Calculated properties

compound; space group; method; V/N [Å³ per atom]
V2Ti2O7; Fd-3m, No. 227; DFT-r2SCAN; 10